First-principles data

## aqueous cleavage of the Si-N bond of Si(OSi(OH)3)(OH)2-NHSiH3 (a cluster model of nitride with silica on it) by F⁻ with NH4⁺, 3 further explicit waters, etchant at 1 mol/L, its parts already together, associative path
B3LYP-D4/C-PCM results
remark: this method missed its lab check; ωB97M-V's Si-N barriers are far below those from measured etch rates
Gibbs energy rise at 25 °C (between the two points that set ωB97M-V's barrier): 38.2 kJ/mol

## Sc–O bond cleavage in ScCl2(H2O)-OSc(OH)2(H2O) (a cluster model of Sc2O3) by H3PO4 in aqueous solution, 3 further explicit waters, etchant at 1 mol/L, a path on which the metal first binds the new group
B3LYP-D4/C-PCM results
remark: this method missed its lab check; the metal has fewer neighbors than in many solids, so may react far more easily than its film; the metal may hold too few waters; ωB97M-V's barriers on metals are below measured ones; forms with a further bridge, which can be much lower, were left out
Gibbs energy rise at 25 °C (between the two points that set ωB97M-V's barrier): 39.6 kJ/mol

## Si-O bond breaking by OH⁻(aq) in SiO2 modeled as a Si(OSiH3)(OH)2-OSiH3 cluster, 1 further explicit water, etchant at 1 mol/L, associative path
B3LYP-D4/C-PCM results
remark: this method missed its lab check; with so few waters the barrier may be far off
Gibbs energy rise at 25 °C (between the two points that set ωB97M-V's barrier): 66.9 kJ/mol

## Ge–Si bond cleavage in GeH2F-SiH3 (a cluster model of SiGe) by HF in aqueous solution, 3 further explicit waters, etchant at 1 mol/L, direct path with no adduct
B3LYP-D4/C-PCM results
remark: this method missed its lab check; ωB97M-V's barriers for Ge and SiGe are far above those from measured etch rates
Gibbs energy rise at 25 °C (between the two points that set ωB97M-V's barrier): 174.0 kJ/mol

## HO2⁻-mediated cleavage of the Si-N bond of the silicon nitride cluster model Si(NH2)(OH)2-NH2 in water, the O-O bond of HO2⁻ staying intact, 3 further explicit waters, etchant at 1 mol/L, associative path
B3LYP-D4/C-PCM results
remark: this method missed its lab check; ωB97M-V's Si-N barriers are far below those from measured etch rates
Gibbs energy rise at 25 °C (between the two points that set ωB97M-V's barrier): 44.2 kJ/mol

## Si–Ge bond cleavage in SiH(OH)2-GeH3 (SiGe cluster model) by HF2⁻ and NH4⁺ in aqueous solution, 3 further explicit waters, etchant at 1 mol/L, its parts already together, associative path
B3LYP-D4/C-PCM results
remark: this method missed its lab check; ωB97M-V's barriers for Ge and SiGe are far above those from measured etch rates
Gibbs energy rise at 25 °C (between the two points that set ωB97M-V's barrier): 55.8 kJ/mol

## Si–O bond cleavage in Si(C2H5)(CH3)2-OSiH3 (silylated oxide or low-k film cluster model) by HF2⁻ in aqueous solution, 3 further explicit waters, etchant at 1 mol/L, associative path
B3LYP-D4/C-PCM results
remark: this method missed its lab check
Gibbs energy rise at 25 °C (between the two points that set ωB97M-V's barrier): 100.7 kJ/mol

## NH3-aided breaking of the Si-Si bond by H2O under aqueous conditions in silicon modeled as the cluster SiH(OH)2-SiH3, 3 further explicit waters, etchant at 1 mol/L, associative path
B3LYP-D4/C-PCM results
remark: this method missed its lab check
Gibbs energy rise at 25 °C (between the two points that set ωB97M-V's barrier): 60.9 kJ/mol

## Si(OH)3-Si(GeH3)3 + HF reaction in water (Si-Si cleavage, SiGe cluster model), 3 further explicit waters, etchant at 1 mol/L, associative path
B3LYP-D4/C-PCM results
remark: this method missed its lab check
Gibbs energy rise at 25 °C (between the two points that set ωB97M-V's barrier): 80.0 kJ/mol

## the aqueous cleavage of the Ge-N bond of GeF3-NHGe(OH)3 (a cluster model of the oxidised surface of a nitride of Ge) by OH⁻, 3 further explicit waters, etchant at 1 mol/L, associative path
B3LYP-D4/C-PCM results
remark: this method missed its lab check
Gibbs energy rise at 25 °C (between the two points that set ωB97M-V's barrier): 41.6 kJ/mol

## the aqueous cleavage of the Si-O bond of Si(OH)2F-OSi(OH)3 (a cluster model of SiO2) by HF2⁻, 1 further explicit water, etchant at 1 mol/L, associative path
B3LYP-D4/C-PCM results
remark: this method missed its lab check; with so few waters the barrier may be far off
Gibbs energy rise at 25 °C (between the two points that set ωB97M-V's barrier): 58.1 kJ/mol

## the aqueous cleavage of the Si-O bond of Si(OH)3-OB(OH)3⁻ (a cluster model of borosilicate glass) by HF2⁻ with NH4⁺, 3 further explicit waters, etchant at 1 mol/L, its parts already together, associative path
B3LYP-D4/C-PCM results
remark: this method missed its lab check
Gibbs energy rise at 25 °C (between the two points that set ωB97M-V's barrier): 43.4 kJ/mol

## aqueous cleavage of the Si-C bond of SiF3-CH2F (a cluster model of a low-k film, as made or after a plasma) by water, 3 further explicit waters, in pure water, associative path
B3LYP-D4/C-PCM results
remark: this method missed its lab check
Gibbs energy rise at 25 °C (between the two points that set ωB97M-V's barrier): 136.8 kJ/mol

## Sn–O bond cleavage in Sn(OH)F2-OSn(OH)3 (a cluster model of SnO2) by HCl in aqueous solution, 3 further explicit waters, etchant at 1 mol/L, its parts already together, a path on which the metal first binds the new group
B3LYP-D4/C-PCM results
remark: this method missed its lab check; the metal has fewer neighbors than in many solids, so may react far more easily than its film; the metal may hold too few waters; ωB97M-V's barriers on metals are below measured ones; forms with a further bridge, which can be much lower, were left out
Gibbs energy rise at 25 °C (between the two points that set ωB97M-V's barrier): 61.2 kJ/mol

## Hf-O bond cleavage in the Hf(OH)3-OY(OH)2(H2O) cluster model of doped or mixed HfO2 by H3PO4 in aqueous solution, 3 further explicit waters, etchant at 1 mol/L, a path on which the metal first binds the new group
B3LYP-D4/C-PCM results
remark: this method missed its lab check; the metal has fewer neighbors than in many solids, so may react far more easily than its film; the metal may hold too few waters; ωB97M-V's barriers on metals are below measured ones; forms with a further bridge, which can be much lower, were left out
Gibbs energy rise at 25 °C (between the two points that set ωB97M-V's barrier): 47.2 kJ/mol

## the aqueous cleavage of the Hf-O bond of Hf(OH)F2-OHf(OH)3 (a cluster model of HfO2) by H2O2 (keeping its O-O bond), 3 further explicit waters, etchant at 1 mol/L, a path on which the metal first binds the new group
B3LYP-D4/C-PCM results
remark: this method missed its lab check; the metal has fewer neighbors than in many solids, so may react far more easily than its film; the metal may hold too few waters; ωB97M-V's barriers on metals are below measured ones; forms with a further bridge, which can be much lower, were left out
Gibbs energy rise at 25 °C (between the two points that set ωB97M-V's barrier): 58.7 kJ/mol

## Si–O bond cleavage in Si(OH)2F-OSi(OH)3 (a cluster model of SiO2) by F⁻ in aqueous solution, no further explicit waters, etchant at 1 mol/L, associative path
B3LYP-D4/C-PCM results
remark: this method missed its lab check; with so few waters the barrier may be far off
Gibbs energy rise at 25 °C (between the two points that set ωB97M-V's barrier): 60.9 kJ/mol

## Ge–N bond cleavage in GeF3-NH2 (a cluster model of an oxidized germanium nitride surface) by OH⁻ in aqueous solution, 3 further explicit waters, etchant at 1 mol/L, associative path
B3LYP-D4/C-PCM results
remark: this method missed its lab check
Gibbs energy rise at 25 °C (between the two points that set ωB97M-V's barrier): 49.6 kJ/mol

## the aqueous oxidation of the Si-H bond of SiH2(OH)-H by peracetic acid, 3 further explicit waters, etchant at 1 mol/L, multistep oxidation
B3LYP-D4/C-PCM results
remark: this method missed its lab check
Gibbs energy rise at 25 °C (between the two points that set ωB97M-V's barrier): 80.0 kJ/mol

## aqueous cleavage of the Si-O bond of Si(OSiH3)3-OH (a cluster model of SiO2) by OH⁻ with N(CH3)4⁺, 3 further explicit waters, etchant at 1 mol/L, its parts already together, associative path
B3LYP-D4/C-PCM results
remark: this method missed its lab check
Gibbs energy rise at 25 °C (between the two points that set ωB97M-V's barrier): 83.3 kJ/mol

## Sn(OH)2F–OSn(OH)3 + H3O⁺(aq) (Sn–O acid hydrolysis, SnO2 cluster model), 3 further explicit waters, etchant at 1 mol/L, hydrolysis
B3LYP-D4/C-PCM results
remark: this method missed its lab check; the metal has fewer neighbors than in many solids, so may react far more easily than its film; the metal may hold too few waters; ωB97M-V's barriers on metals are below measured ones; forms with a further bridge, which can be much lower, were left out
Gibbs energy rise at 25 °C (between the two points that set ωB97M-V's barrier): 50.4 kJ/mol

## the aqueous cleavage of the Ti-O bond of Ti(OH)3-OTi(OH)3 (a cluster model of TiO2) by OH⁻, 4 further explicit waters, etchant at 1 mol/L, hydrolysis
B3LYP-D4/C-PCM results
remark: this method missed its lab check; the metal has fewer neighbors than in many solids, so may react far more easily than its film; the metal may hold too few waters; ωB97M-V's barriers on metals are below measured ones; forms with a further bridge, which can be much lower, were left out
Gibbs energy rise at 25 °C (between the two points that set ωB97M-V's barrier): 42.2 kJ/mol

## aqueous oxidation of the Si-H bond of SiF3-H by peracetic acid with HF, 3 further explicit waters, etchant at 1 mol/L, its parts already together, multistep oxidation
B3LYP-D4/C-PCM results
remark: this method missed its lab check
Gibbs energy rise at 25 °C (between the two points that set ωB97M-V's barrier): 64.9 kJ/mol

## the aqueous cleavage of the Sn-O bond of Sn(OH)3-OSn(OH)3 (a cluster model of SnO2) by HF, 6 further explicit waters, etchant at 1 mol/L, a path on which the metal first binds the new group
B3LYP-D4/C-PCM results
remark: this method missed its lab check; the vibrations don't confirm a saddle; the metal has fewer neighbors than in many solids, so may react far more easily than its film; the metal may hold too few waters; ωB97M-V's barriers on metals are below measured ones; forms with a further bridge, which can be much lower, were left out
Gibbs energy rise at 25 °C (between the two points that set ωB97M-V's barrier): 52.5 kJ/mol

## wet-etch step in which aqueous H2O2 breaks the Al-O bond of the Al2O3 cluster model Al(OH)F(H2O)-OAl(OH)2(H2O) while keeping its own O-O bond, 3 further explicit waters, etchant at 1 mol/L, a path on which the metal first binds the new group
B3LYP-D4/C-PCM results
remark: this method missed its lab check; the metal has fewer neighbors than in many solids, so may react far more easily than its film; the metal may hold too few waters; ωB97M-V's barriers on metals are below measured ones; forms with a further bridge, which can be much lower, were left out
Gibbs energy rise at 25 °C (between the two points that set ωB97M-V's barrier): 43.3 kJ/mol

## the aqueous cleavage of the Hf-O bond of Hf(OH)3-OTi(OH)3 (a cluster model of doped or mixed HfO2) by H3PO4, 3 further explicit waters, etchant at 1 mol/L, a path on which the metal first binds the new group
B3LYP-D4/C-PCM results
remark: this method missed its lab check; the metal has fewer neighbors than in many solids, so may react far more easily than its film; the metal may hold too few waters; ωB97M-V's barriers on metals are below measured ones; forms with a further bridge, which can be much lower, were left out
Gibbs energy rise at 25 °C (between the two points that set ωB97M-V's barrier): 84.9 kJ/mol

## wet-etch scission of the Si-N bond in the silicon oxynitride cluster Si(OSiH3)3-NHSiH3 by HF plus HCl, 3 further explicit waters, etchant at 1 mol/L, its parts already together, associative path
B3LYP-D4/C-PCM results
remark: this method missed its lab check; ωB97M-V's Si-N barriers are far below those from measured etch rates
Gibbs energy rise at 25 °C (between the two points that set ωB97M-V's barrier): 37.9 kJ/mol

## wet-etch step in which aqueous F⁻ breaks the Si-Br bond of Si(SiH3)3-Br (a model cluster for silicon previously etched with a halogen), 1 further explicit water, etchant at 1 mol/L, associative path
B3LYP-D4/C-PCM results
remark: this method missed its lab check; rough, as its top isn't a saddle; with so few waters the barrier may be far off
Gibbs energy rise at 25 °C (between the two points that set ωB97M-V's barrier): 32.9 kJ/mol

## Si–N bond scission by NH4⁺/HF2⁻ in water for the Si(NH2)F2-N(SiH3)2 cluster model of silicon nitride, 3 further explicit waters, etchant at 1 mol/L, its parts already together, associative path
B3LYP-D4/C-PCM results
remark: this method missed its lab check; probably overstates the barrier, as another protonated group would leave first; ωB97M-V's Si-N barriers are far below those from measured etch rates
Gibbs energy rise at 25 °C (between the two points that set ωB97M-V's barrier): 41.0 kJ/mol

## aqueous cleavage of the Si-O bond of Si(OH)3-OB(OH)2 (a cluster model of borosilicate glass) by F⁻ with NH4⁺, 3 further explicit waters, etchant at 1 mol/L, its parts already together, associative path
B3LYP-D4/C-PCM results
remark: this method missed its lab check
Gibbs energy rise at 25 °C (between the two points that set ωB97M-V's barrier): 56.5 kJ/mol

## Si–Si scission by aqueous N(CH3)4⁺/OH⁻ in SiHF2-SiH3 (Si cluster model), 3 further explicit waters, etchant at 1 mol/L, its parts already together, associative path
B3LYP-D4/C-PCM results
remark: this method missed its lab check
Gibbs energy rise at 25 °C (between the two points that set ωB97M-V's barrier): 62.7 kJ/mol

## Si-N cleavage reaction in the SiN_x wet etch by aqueous H3PO4 (model cluster Si(NH2)2(OH)-NHSiH3), 6 further explicit waters, etchant at 1 mol/L, associative path
B3LYP-D4/C-PCM results
remark: this method missed its lab check; probably overstates the barrier, as another protonated group would leave first; another path, with a much lower barrier, may be taken instead; ωB97M-V's Si-N barriers are far below those from measured etch rates
Gibbs energy rise at 25 °C (between the two points that set ωB97M-V's barrier): 49.0 kJ/mol